## rhombohedral Hf2MnW3 (space group R-3m), lattice parameters set to Hf2Cr3Mn values
optPBE-vdW results
density of states within about 0.2 eV of the Fermi level: 0.627 states/eV per atom

## tetragonal CdSb2 (space group P43212)
r²SCAN results
density: 5.473 g/cm³
mean distance to the nearest neighbour: 2.807 Å
lattice constant a: 6.216 Å
lattice constant c: 22.36 Å
mean distance from the Sb site to its 2 nearest neighbours: 2.815 Å

## TaTi2N3 (space group P63mc), on the lattice of TaW2N3
r²SCAN results
mean distance to the nearest neighbour: 1.992 Å
mean distance from the Ti site to its 4 nearest neighbours: 1.992 Å

## SrVO2 (space group C2/m)
GGA-PBEsol results
magnetic moment: 0.00 μB per atom

## orthorhombic Br2Cl2GeNa2 (space group Cmmm)
LDA results
volume: 24.4 Å³ per atom

## tetragonal Cl4Cs2Sr (space group I4/mmm)
PBEsol+D3(BJ) results
formation energy: -2.36 eV per atom

## cubic Cd5Y (space group F-43m)
MACE-MPA-0 (machine-learned potential) results
volume: 23.7 Å³ per atom

## rhombohedral CdMgO2 (space group R-3m)
GGA-PBEsol results
shear modulus (Hill average): 69.85 GPa
Young's modulus (Hill average): 181.2 GPa
elastic constant C11: 244.5 GPa
elastic constant C12: 94.03 GPa
elastic constant C13: 97.41 GPa

## monoclinic Al3InP2Sb2 (space group Cm)
LAK results
remark: doubtful: it includes the strain energy of another functional's geometry
formation energy: -0.35 eV per atom

## tetragonal CdNi6Ti (space group P4/mmm)
r²SCAN results
remark: without LO-TO splitting
highest zone-center phonon: 282 cm⁻¹

## trigonal Ga2HfN2Ti3 (space group P3m1), lattice parameters set to HfV3Ga2N2 values
LDA results
density of states within about 0.2 eV of the Fermi level: 0.342 states/eV per atom

## tetragonal GeNiPd (space group P4/nmm)
GGA-PBEsol results
resistivity from phonons at 300 K (in the basal plane): 11.59 μΩ cm
resistivity from phonons at 300 K (along c): 12.48 μΩ cm
electron-phonon coupling constant λ: 0.119
electrons' mean free path at 300 K: 25.30 nm